Relaxed structures from a DFT study of these cases:
- W on Zn's site with added H near the interface of amorphous Al2O3 on amorphous InGaZn4O7
- W on Zn's site near the interface of amorphous Al2O3 on amorphous InGaZn4O7

They can include metastable forms and reference structures, such as a clean host or a free molecule. Learned potentials proposed many of the starting structures, and made any amorphous part.

A periodic cell (Al52Ga11In11O155WZn43, net moment 2 μB), relaxed in r2SCAN:
273
Lattice="11 0 0 0 11 0 0 0 25.5228" pbc="T T T"
Al 3.63 1.362 0.035
Zn 3.567 4.398 0.063
Zn 0.552 1.328 0.224
O 5.517 3.897 0.168
O 8.564 7.755 0.177
Al 10.687 4.572 0.355
Zn 2.227 6.998 0.422
Zn 5.088 8.646 0.398
Ga 6.644 0.504 0.528
Zn 10.511 7.899 0.459
O 7.011 9.735 0.59
In 7.563 5.81 0.682
O 3.209 8.865 0.801
Zn 8.605 2.314 1.433
O 2.979 5.6 1.44
O 6 7.202 1.43
O 3.939 1.878 1.69
O 10.399 1.542 1.817
O 6.867 1.371 2.127
O 7.726 3.986 2.054
O 10.838 4.461 2.138
O 0.87 7.596 2.068
In 7.73 8.444 2.139
In 5.673 3.193 2.287
Zn 4.453 6.512 2.385
Zn 1.341 5.676 2.586
O 8.684 6.584 2.553
Zn 2.345 8.9 2.648
Zn 10.68 10.884 2.794
Ga 3.024 0.95 3.03
O 9.52 9.335 2.977
O 1.643 10.682 2.998
Zn 0.303 2.763 3.165
O 4.835 4.867 3.329
Zn 10.467 7.647 3.494
In 8.901 4.802 3.641
O 3.776 7.898 3.615
O 6.939 9.581 3.67
Zn 6.311 0.614 3.845
O 2.131 2.423 3.782
O 4.392 10.961 3.762
O 5.443 2.488 4.386
Zn 5.222 8.978 4.422
O 1.907 5.46 4.451
Ga 8.634 9.998 4.636
O 10.142 3.341 4.691
In 3.378 3.837 4.686
O 10.254 0.153 4.783
Zn 5.699 5.769 4.819
O 0.917 8.37 4.79
O 9.906 6.326 5.038
Zn 2.586 7.275 5.061
Zn 1.006 10.32 5.174
O 7.519 5.016 5.268
O 7.65 0.435 5.368
Zn 4.286 0.589 5.618
O 6.322 7.4 5.556
In 0.319 4.811 5.747
Zn 9.389 1.609 5.867
Ga 8.091 6.848 5.917
O 8.871 8.655 5.896
O 2.434 0.27 6.104
O 4.635 4.667 6.094
In 6.408 3.264 6.173
O 4.98 9.777 6.194
In 10.757 7.944 6.54
O 1.818 3.58 6.606
O 3.236 7.714 6.819
Zn 1.458 1.647 6.941
Zn 6.588 10.792 6.886
O 5.382 1.468 7.001
O 8.171 2.515 7.128
Zn 5.302 8.136 7.198
Zn 2.854 9.63 7.299
O 0.521 6.166 7.438
O 0.785 9.503 7.382
O 10.646 1.496 7.537
O 8.64 6.79 7.75
Zn 4.649 5.138 7.966
Zn 2.291 6.802 8.2
O 6.181 4.013 8.274
O 6.683 9.63 8.425
Zn 4.171 1.17 8.471
Zn 9.673 2.886 8.525
Ga 1.952 3.826 8.469
O 5.571 6.777 8.527
Zn 10.929 10.81 8.496
Zn 6.986 2.295 8.72
O 2.489 2.074 8.769
Zn 7.253 5.589 8.868
Zn 10.187 5.698 8.912
O 3.806 10.299 8.893
O 3.065 5.132 9.072
In 8.256 8.457 9.05
O 0.379 3.956 9.405
O 8.746 4.448 9.406
O 9.432 10.08 9.637
O 5.63 1.374 9.83
O 2.379 7.645 9.885
O 8.526 2.018 10.078
Zn 5.665 10.262 10.052
O 1.039 10.917 10.095
O 10.427 7.054 10.288
Zn 5.454 7.372 10.345
O 7.475 7.101 10.451
In 2.744 9.589 10.581
Ga 8.54 0.337 10.783
In 1.943 1.684 10.804
Ga 5.244 2.567 11.136
Ga 8.37 3.609 11.149
Zn 3.424 5.142 11.146
Ga 1.071 7.199 11.069
O 3.534 3.195 11.23
Zn 0.33 4.401 11.346
O 4.704 8.936 11.256
Zn 10.74 9.888 11.274
O 7.1 10.462 11.392
O 6.55 3.846 11.458
Zn 8.965 6.944 11.712
O 2.98 0.225 11.889
O 9.527 4.881 11.888
O 4.894 6.202 11.864
O 1.148 8.778 11.999
O 9.787 0.332 12.139
O 0.676 2.663 12.139
O 1.683 5.714 12.071
Zn 6.468 5.439 12.661
O 9.36 8.628 12.677
O 5.212 1.531 12.785
Zn 4.729 7.896 12.945
O 8.479 2.52 13.012
Zn 7.742 9.629 12.981
Ga 10.215 1.863 13.085
Al 3.868 0.398 13.311
O 7.981 6.242 13.639
Zn 0.023 8.619 13.652
Zn 9.645 5.259 13.809
O 3.044 7.494 13.883
Al 2.02 6.019 13.981
Zn 1.583 2.823 14.087
O 6.411 8.48 14.092
W 4.872 2.898 14.166
O 2.854 4.389 14.23
O 0.239 6.718 14.185
O 3.325 1.712 14.345
Ga 7.243 1.981 14.313
O 5.853 4.493 14.324
O 0.325 1.261 14.376
O 10.684 3.843 14.442
O 4.208 9.991 14.355
O 7.246 10.872 14.63
O 1.286 9.628 14.823
Al 7.636 7.419 14.937
Al 2.874 8.86 14.965
Al 5.809 9.879 15.262
Al 0.431 0.018 15.544
O 9.113 7.863 15.837
O 1.79 5.953 15.928
O 8.143 1.866 15.956
Al 0.208 6.774 15.994
O 9.787 10.411 15.978
Al 8.219 0.154 16.127
O 4.579 3.172 16.09
Al 2.958 4.481 16.126
Al 5.981 5.035 16.065
O 4.349 5.705 16.102
Al 10.883 3.901 16.157
O 6.8 6.579 16.216
O 1.571 3.254 16.28
O 5.366 0.217 16.584
O 10.161 5.518 16.639
O 3.227 8.393 16.613
O 6.408 9.003 16.7
O 7.463 4.278 16.892
Al 9.814 8.965 17.001
O 0.964 0.551 17.055
O 0.409 8.207 17.066
Al 4.902 1.798 17.201
O 9.976 3.04 17.323
Al 3.569 6.479 17.506
Al 1.658 2.014 17.554
Al 8.091 2.671 17.553
Al 8.647 5.42 17.594
Al 6.457 7.538 17.811
O 7.768 10.947 17.824
O 3.093 4.716 17.949
Al 1.978 8.664 17.858
O 3.331 1.562 17.972
Al 6.101 10.282 18.02
O 6.241 2.456 18.197
O 5.094 6.565 18.468
O 7.822 6.651 18.566
O 2.457 7.204 18.662
O 9.558 9.435 18.692
O 2.274 10.052 18.862
O 1.161 2.927 18.98
O 8.869 1.907 19.065
Al 10.269 3.108 19.145
O 9.15 4.578 19.14
O 5.956 8.849 19.087
Al 8.987 0.146 19.274
O 5.145 0.216 19.341
Al 3.368 0.372 19.293
Al 2.541 4.183 19.524
Al 5.793 3.126 19.756
O 3.993 3.113 20.121
O 6.489 4.723 20.086
O 1.146 5.303 20.076
Al 5.217 5.946 20.119
Al 10.043 8.508 20.096
Al 8.187 5.654 20.192
O 0.768 8.421 20.166
O 10.71 0.268 20.288
Al 2.039 6.967 20.365
O 9.366 7.001 20.491
Al 1.217 10.155 20.454
O 3.588 5.585 20.646
Al 5.048 8.652 20.6
O 7.796 10.818 20.583
O 2.478 0.43 20.822
Al 6.155 0.369 20.922
O 10.551 3.052 20.969
O 3.325 8.339 21.003
O 5.963 2.099 21.176
O 5.884 7.179 21.208
Al 0.589 4.389 21.45
Al 10.767 1.447 21.694
O 9.552 9.198 21.666
O 5.306 10.003 21.664
Al 4.296 2.64 21.869
O 2.206 3.775 22.042
O 8.378 5.572 22.051
O 1.845 6.641 22.159
Al 9.048 7.311 22.22
Al 8.438 10.491 22.254
O 0.974 10.077 22.387
O 9.254 1.143 22.543
Al 3.3 5.339 22.532
Al 2.372 0.33 22.619
O 3.996 1.151 22.777
O 4.737 4.102 22.814
Al 2.989 8.074 22.779
O 1.091 1.632 22.94
O 6.852 0.331 22.983
O 10.793 4.829 22.978
O 7.647 7.966 23.015
Al 5.993 7.231 23.11
O 4.229 6.832 23.169
O 10.457 7.504 23.297
O 7.56 3.389 23.397
Al 8.961 4.591 23.36
Al 10.64 9.318 23.408
Al 5.081 10.562 23.405
O 3.278 9.846 23.5
Al 7.908 1.673 23.562
Al 0.836 6.36 23.688
Al 1.662 3.27 23.786
O 8.984 9.96 23.918
Al 6.05 4.228 24.015
O 2.286 5.092 24.095
O 5.762 8.874 24.106
O 6.556 5.889 24.215
O 1.955 7.867 24.249
Al 7.716 8.9 24.579
O 3.059 2.75 24.734
Al 2.131 9.577 25.031
O 5.057 0.414 25.088
O 0.416 3.16 25.113
O 9.078 4.726 25.136
O 0.31 9.54 25.113
O 8.008 1.481 25.282
O 0.342 6.141 25.437
O 2.181 0.342 25.459

A periodic cell (Al52Ga11In11O155WZn43, charge +4), relaxed in r2SCAN:
273
Lattice="11 0 0 0 11 0 0 0 25.5228" pbc="T T T"
O 2.159 0.312 0.039
Zn 3.548 4.391 0.039
Al 3.591 1.348 0.085
Zn 0.531 1.317 0.184
O 5.507 3.906 0.176
O 8.542 7.733 0.194
Al 10.684 4.565 0.376
Zn 2.245 6.959 0.396
Zn 10.505 7.889 0.381
Zn 5.093 8.636 0.395
Ga 6.638 0.497 0.507
In 7.536 5.807 0.646
O 6.993 9.726 0.602
O 3.218 8.836 0.803
Zn 8.589 2.336 1.403
O 2.986 5.579 1.46
O 6.015 7.182 1.468
O 10.397 1.579 1.834
O 3.861 1.897 1.758
O 6.83 1.377 2.117
O 7.729 4.008 2.081
O 0.895 7.585 2.089
In 7.735 8.448 2.13
In 5.659 3.197 2.229
O 10.844 4.463 2.187
Zn 4.449 6.504 2.382
Zn 1.363 5.69 2.602
O 8.75 6.642 2.646
Zn 2.368 8.883 2.605
Zn 10.651 10.896 2.731
O 9.507 9.375 2.974
O 1.625 10.659 3.032
Ga 3.009 0.935 3.093
Zn 0.311 2.755 3.174
O 4.826 4.855 3.356
Zn 10.44 7.651 3.434
In 8.953 4.811 3.633
O 3.778 7.882 3.642
O 6.93 9.592 3.67
Zn 6.23 0.552 3.783
O 4.33 10.929 3.875
O 2.079 2.33 4.022
O 5.347 2.448 4.309
Zn 5.252 8.92 4.421
O 1.957 5.412 4.493
Ga 8.621 10.037 4.609
In 3.443 3.811 4.692
O 10.264 0.171 4.784
O 10.199 3.342 4.761
Zn 5.742 5.712 4.805
O 0.883 8.324 4.807
Zn 1.026 10.26 5.005
O 9.907 6.287 5.119
Zn 2.575 7.286 5.064
O 7.537 4.95 5.249
O 7.628 0.506 5.348
O 6.307 7.327 5.578
Zn 4.219 0.412 5.775
Zn 9.348 1.628 5.826
In 0.375 4.817 5.786
Ga 8.089 6.842 5.9
O 8.822 8.68 5.856
In 6.434 3.102 5.952
O 2.326 0.155 6.181
O 4.777 4.52 6.173
O 5.13 9.721 6.205
Zn 1.305 1.72 6.396
In 10.69 7.907 6.511
O 1.853 3.542 6.718
O 3.194 7.706 6.855
Zn 6.624 10.788 6.902
O 5.334 1.48 7.085
O 8.082 2.59 7.114
Zn 5.189 8.074 7.169
O 10.672 1.544 7.45
O 0.549 6.155 7.451
Zn 2.626 9.578 7.463
O 0.681 9.3 7.586
O 8.683 6.899 7.733
Zn 4.669 5.103 7.981
Zn 2.262 6.783 8.245
Zn 9.67 2.92 8.438
Zn 10.975 10.868 8.409
O 5.598 6.777 8.542
Zn 4.112 1.105 8.632
Zn 6.877 2.163 8.591
Ga 1.956 3.674 8.587
O 6.789 9.906 8.598
O 3.834 10.209 8.838
Zn 10.24 5.766 8.906
In 8.324 8.602 8.94
O 5.899 3.964 8.985
Zn 7.243 5.71 8.956
O 3.051 5.088 9.084
O 8.752 4.569 9.225
O 2.71 2.215 9.367
O 0.336 3.928 9.414
O 9.479 10.194 9.609
O 8.502 2.12 9.926
O 1.206 10.701 9.948
O 5.596 1.466 9.984
O 2.591 7.515 10.03
O 10.508 7.106 10.301
Zn 5.633 7.56 10.334
Zn 5.884 10.495 10.279
O 7.597 7.261 10.407
Ga 5.477 3.185 10.63
In 2.94 9.593 10.636
Ga 8.725 0.522 10.787
Ga 8.5 3.733 10.933
Zn 3.45 5.761 10.917
In 1.624 1.406 10.991
Ga 1.108 7.282 11.115
Zn 10.766 9.847 11.153
Zn 0.49 4.412 11.323
O 4.91 9.074 11.312
O 6.827 4.035 11.528
O 7.313 10.769 11.612
O 10.344 0.766 11.655
Zn 9.046 7.048 11.702
O 9.665 4.845 11.822
O 5.02 6.346 11.832
O 3.194 0.314 11.925
O 4.237 3.5 12.035
O 1.257 8.865 11.998
O 1.752 5.773 12.088
O 0.912 2.806 12.316
O 9.488 8.834 12.537
Zn 6.567 5.539 12.675
O 8.445 2.304 12.868
Zn 4.773 7.954 12.986
Zn 7.749 9.527 12.971
Ga 10.237 2.033 13.076
Al 4.026 0.475 13.418
O 5.491 1.63 13.549
O 8.087 6.355 13.568
Zn 0.08 8.719 13.623
Zn 9.682 5.26 13.738
W 4.394 3.317 13.854
Al 1.946 6.141 13.941
O 3.055 7.535 13.87
Ga 7.288 1.606 14.049
O 0.16 6.768 14.073
O 6.433 8.443 14.086
O 3.204 1.833 14.213
O 2.948 4.446 14.183
O 5.856 4.405 14.218
O 0.151 1.083 14.313
Zn 1.424 2.584 14.28
O 10.512 3.688 14.393
O 4.229 9.995 14.393
O 7.295 10.751 14.61
O 1.287 9.61 14.87
Al 7.633 7.378 14.984
Al 2.885 8.87 15.006
Al 5.828 9.829 15.295
Al 0.35 10.951 15.577
O 7.853 1.845 15.837
O 1.645 5.905 15.759
O 9.172 7.779 15.823
O 4.679 3.157 15.917
Al 0.04 6.798 15.919
O 9.72 10.364 16.029
Al 10.75 3.834 16.119
Al 5.904 4.898 16.068
O 4.278 5.675 16.084
Al 8.168 0.148 16.158
O 1.516 3.265 16.196
Al 2.828 4.571 16.199
O 6.718 6.498 16.157
O 10.091 5.445 16.545
O 5.374 0.17 16.558
O 3.219 8.332 16.633
O 6.547 8.979 16.689
O 7.42 4.24 16.896
O 0.93 0.607 17.002
Al 4.89 1.803 17.093
O 0.376 8.165 17.064
Al 9.768 8.917 17.053
O 9.866 2.929 17.259
Al 1.649 2.029 17.542
Al 7.983 2.605 17.52
Al 3.629 6.515 17.547
Al 8.62 5.358 17.586
O 7.733 0.018 17.848
Al 6.47 7.498 17.805
O 3.327 1.569 17.897
O 3.017 4.746 17.945
Al 1.936 8.625 17.89
Al 6.094 10.28 18.045
O 6.171 2.442 18.16
O 5.141 6.482 18.459
O 7.857 6.646 18.513
O 2.482 7.191 18.684
O 9.488 9.428 18.709
O 2.242 10.072 18.807
O 1.109 2.963 18.914
O 5.884 8.812 19.038
O 8.789 1.928 19.089
Al 10.218 3.075 19.134
O 9.184 4.582 19.117
O 5.122 0.196 19.339
Al 8.956 0.165 19.31
Al 3.354 0.383 19.255
Al 2.52 4.202 19.549
Al 5.771 3.109 19.739
O 3.965 3.11 20.094
O 6.505 4.7 20.077
O 1.132 5.307 20.093
Al 5.23 5.92 20.144
O 0.748 8.427 20.103
Al 10.015 8.508 20.107
Al 8.206 5.625 20.194
O 10.676 0.273 20.265
Al 2.02 6.967 20.38
Al 1.194 10.165 20.419
O 9.334 7.002 20.497
O 3.585 5.576 20.644
Al 5.015 8.65 20.596
O 7.757 10.794 20.594
O 2.451 0.447 20.781
Al 6.121 0.363 20.936
O 10.547 3.031 20.955
O 3.292 8.344 21.005
O 5.931 2.095 21.165
O 5.869 7.182 21.202
Al 0.568 4.373 21.453
Al 10.747 1.432 21.699
O 9.548 9.195 21.682
O 5.282 9.99 21.672
Al 4.263 2.637 21.855
O 2.196 3.762 22.041
O 8.386 5.545 22.057
O 1.828 6.64 22.168
Al 9.032 7.289 22.232
O 0.962 10.072 22.349
Al 8.406 10.473 22.265
O 9.233 1.125 22.54
Al 3.289 5.338 22.532
Al 2.359 0.322 22.584
O 3.975 1.143 22.762
O 4.717 4.094 22.814
Al 2.968 8.077 22.784
O 6.823 0.33 23.001
O 1.073 1.614 22.957
O 10.791 4.802 22.997
O 7.632 7.95 23.022
Al 5.972 7.234 23.106
O 4.212 6.834 23.168
O 10.438 7.493 23.318
O 7.55 3.382 23.416
Al 8.962 4.568 23.372
Al 10.622 9.32 23.382
Al 5.052 10.572 23.411
O 3.248 9.855 23.516
Al 7.895 1.664 23.56
Al 0.822 6.346 23.69
Al 1.648 3.256 23.788
O 8.962 9.949 23.929
Al 6.036 4.219 24
O 2.28 5.083 24.102
O 5.75 8.875 24.113
O 6.53 5.883 24.218
O 1.938 7.861 24.261
Al 7.696 8.889 24.576
O 3.036 2.726 24.756
Al 2.12 9.571 25.04
O 5.026 0.422 25.119
O 0.407 3.155 25.135
O 0.294 9.546 25.1
O 9.07 4.711 25.163
O 8.011 1.472 25.287
O 0.342 6.129 25.458

A periodic cell (Al52Ga11In11O155WZn43, charge +2, net moment 2 μB), relaxed in r2SCAN:
273
Lattice="11 0 0 0 11 0 0 0 25.5228" pbc="T T T"
Zn 3.531 4.39 0.044
Al 3.583 1.347 0.079
Zn 0.524 1.322 0.212
O 5.484 3.887 0.169
O 8.54 7.742 0.186
Al 10.674 4.563 0.367
Zn 2.217 6.975 0.421
Zn 10.498 7.887 0.415
Zn 5.077 8.629 0.402
Ga 6.625 0.497 0.508
O 6.987 9.727 0.597
In 7.544 5.809 0.668
O 3.201 8.847 0.808
Zn 8.581 2.319 1.425
O 2.978 5.582 1.455
O 6.001 7.186 1.463
O 3.86 1.877 1.747
O 10.386 1.558 1.835
O 6.823 1.374 2.115
O 7.708 3.998 2.069
O 0.882 7.574 2.069
In 7.73 8.448 2.134
In 5.637 3.192 2.244
O 10.841 4.455 2.167
Zn 4.444 6.495 2.4
Zn 1.359 5.671 2.617
O 8.727 6.612 2.598
Zn 2.347 8.881 2.638
Zn 10.669 10.887 2.778
O 9.506 9.355 2.977
O 1.624 10.652 3.05
Ga 3.002 0.928 3.105
Zn 0.308 2.751 3.176
O 4.811 4.846 3.372
Zn 10.44 7.636 3.447
In 8.936 4.799 3.63
O 3.769 7.877 3.643
O 6.932 9.588 3.674
Zn 6.247 0.552 3.79
O 4.35 10.918 3.843
O 2.083 2.347 3.978
O 5.347 2.435 4.323
Zn 5.235 8.934 4.422
O 1.942 5.411 4.499
Ga 8.62 10.03 4.625
O 10.172 3.333 4.741
In 3.421 3.806 4.739
O 10.248 0.161 4.789
Zn 5.722 5.711 4.828
O 0.885 8.307 4.777
O 9.894 6.295 5.095
Zn 2.567 7.272 5.078
Zn 0.989 10.245 5.134
O 7.529 4.955 5.247
O 7.628 0.507 5.354
O 6.301 7.338 5.571
Zn 4.267 0.465 5.74
Zn 9.357 1.643 5.824
In 0.356 4.804 5.802
Ga 8.082 6.837 5.903
O 8.817 8.677 5.878
In 6.447 3.106 5.961
O 2.394 0.212 6.149
O 4.787 4.519 6.201
O 5.122 9.737 6.204
Zn 1.337 1.72 6.482
In 10.698 7.897 6.509
O 1.89 3.558 6.713
O 3.194 7.716 6.859
Zn 6.623 10.798 6.915
O 5.359 1.494 7.094
O 8.097 2.601 7.13
Zn 5.191 8.079 7.166
O 0.683 9.48 7.323
Zn 2.668 9.61 7.428
O 10.673 1.562 7.456
O 0.577 6.185 7.456
O 8.687 6.87 7.731
Zn 4.685 5.074 8.025
Zn 2.327 6.751 8.271
Zn 9.68 2.95 8.441
Zn 10.952 10.871 8.404
O 5.606 6.771 8.53
Zn 4.13 1.108 8.626
Zn 6.902 2.177 8.617
Ga 1.97 3.679 8.592
O 6.781 9.899 8.599
O 3.848 10.212 8.829
Zn 10.253 5.771 8.904
In 8.296 8.579 8.927
O 5.926 3.958 9.04
Zn 7.244 5.696 8.98
O 3.075 5.058 9.145
O 2.65 2.152 9.302
O 8.761 4.572 9.271
O 0.345 3.951 9.406
O 9.482 10.163 9.597
O 1.192 10.642 9.919
O 5.616 1.447 9.98
O 8.551 2.11 9.951
O 2.634 7.54 10.008
O 10.564 7.116 10.29
Zn 5.578 7.514 10.332
Zn 5.906 10.487 10.293
O 7.586 7.251 10.416
In 2.958 9.578 10.617
Ga 5.472 3.149 10.682
Ga 8.764 0.498 10.791
In 1.6 1.366 10.959
Ga 8.509 3.719 10.973
Zn 3.489 5.438 11.101
Ga 1.188 7.253 11.101
Zn 10.772 9.761 11.129
Zn 0.477 4.429 11.318
O 4.931 9.072 11.316
O 6.838 3.978 11.594
O 7.348 10.757 11.621
O 10.373 0.68 11.696
Zn 9.074 7.01 11.663
O 9.658 4.889 11.836
O 3.175 0.302 11.895
O 4.128 3.594 11.906
O 5.035 6.338 11.857
O 1.276 8.836 12.006
O 1.751 5.761 12.112
O 0.88 2.794 12.263
O 9.496 8.78 12.541
Zn 6.581 5.529 12.691
O 8.501 2.295 12.874
Zn 4.769 7.944 12.981
Zn 7.757 9.486 12.96
Ga 10.283 1.995 13.079
Al 4.043 0.495 13.366
O 5.523 1.603 13.395
O 8.087 6.344 13.603
Zn 0.102 8.683 13.618
W 4.432 3.332 13.822
Zn 9.705 5.293 13.759
O 3.063 7.539 13.887
Ga 7.277 1.594 13.992
Al 1.99 6.112 13.992
O 0.201 6.757 14.14
O 6.431 8.443 14.095
O 3.237 1.849 14.17
Zn 1.486 2.716 14.224
O 2.881 4.465 14.214
O 5.885 4.398 14.264
O 0.233 1.159 14.354
O 10.561 3.736 14.399
O 4.229 10.018 14.368
O 7.295 10.747 14.604
O 1.286 9.627 14.862
Al 7.63 7.382 14.991
Al 2.888 8.896 14.989
Al 5.814 9.845 15.28
Al 0.378 10.98 15.574
O 7.835 1.862 15.807
O 9.136 7.818 15.848
O 1.711 5.928 15.853
O 4.578 3.223 15.988
Al 0.117 6.783 15.973
O 9.733 10.404 16.009
Al 8.173 0.173 16.13
Al 10.779 3.848 16.127
Al 5.902 4.914 16.072
O 4.305 5.723 16.083
O 1.522 3.26 16.223
Al 2.928 4.502 16.177
O 6.75 6.5 16.192
O 5.362 0.201 16.546
O 10.104 5.464 16.574
O 3.218 8.384 16.627
O 6.465 8.983 16.694
O 7.413 4.245 16.906
O 0.925 0.578 17.044
Al 9.776 8.952 17.031
Al 4.863 1.83 17.081
O 0.379 8.195 17.071
O 9.864 2.938 17.246
Al 1.637 2.024 17.542
Al 7.977 2.614 17.495
Al 3.587 6.505 17.523
Al 8.601 5.385 17.576
O 7.731 0.008 17.82
Al 6.447 7.511 17.81
O 3.314 1.566 17.911
O 3.051 4.736 17.949
Al 1.947 8.652 17.873
Al 6.077 10.29 18.025
O 6.164 2.437 18.155
O 5.098 6.529 18.469
O 7.822 6.643 18.541
O 2.451 7.2 18.667
O 9.493 9.438 18.701
O 2.245 10.069 18.833
O 1.099 2.962 18.92
O 8.784 1.927 19.067
Al 10.205 3.084 19.119
O 9.169 4.589 19.109
O 5.913 8.835 19.059
O 5.113 0.198 19.34
Al 8.949 0.166 19.292
Al 3.347 0.39 19.265
Al 2.515 4.201 19.536
Al 5.758 3.107 19.728
O 3.954 3.102 20.099
O 6.481 4.7 20.066
O 1.125 5.31 20.082
Al 5.212 5.927 20.132
O 0.739 8.43 20.127
Al 10.008 8.512 20.099
Al 8.188 5.635 20.182
O 10.669 0.276 20.267
Al 2.012 6.972 20.369
Al 1.187 10.167 20.428
O 9.335 7.002 20.491
O 3.574 5.574 20.641
Al 5.019 8.648 20.593
O 7.757 10.808 20.586
O 2.443 0.45 20.792
Al 6.115 0.362 20.926
O 10.528 3.038 20.945
O 3.296 8.338 21
O 5.928 2.094 21.158
O 5.864 7.176 21.202
Al 0.556 4.377 21.441
Al 10.738 1.441 21.691
O 9.53 9.198 21.672
O 5.282 9.99 21.671
Al 4.265 2.634 21.854
O 2.18 3.766 22.033
O 8.367 5.551 22.046
O 1.823 6.642 22.161
Al 9.024 7.295 22.222
Al 8.403 10.483 22.258
O 0.949 10.077 22.358
O 9.226 1.135 22.538
Al 3.277 5.333 22.527
Al 2.348 0.325 22.593
O 3.97 1.142 22.761
O 4.709 4.091 22.811
Al 2.966 8.071 22.781
O 1.064 1.621 22.942
O 6.819 0.332 22.994
O 10.774 4.81 22.981
O 7.625 7.948 23.021
Al 5.968 7.226 23.108
O 4.207 6.825 23.164
O 10.434 7.495 23.3
O 7.537 3.384 23.408
Al 8.945 4.578 23.365
Al 10.614 9.317 23.388
Al 5.046 10.566 23.409
O 3.243 9.848 23.506
Al 7.887 1.668 23.562
Al 0.816 6.349 23.686
Al 1.637 3.256 23.782
O 8.955 9.952 23.921
Al 6.023 4.218 24.009
O 2.267 5.078 24.093
O 5.74 8.87 24.112
O 6.525 5.88 24.222
O 1.938 7.855 24.258
Al 7.69 8.891 24.576
O 3.024 2.725 24.749
Al 2.111 9.566 25.038
O 5.018 0.418 25.107
O 0.394 3.152 25.121
O 9.062 4.716 25.15
O 0.286 9.533 25.098
O 7.998 1.474 25.286
O 0.328 6.128 25.442
O 2.146 0.317 25.519
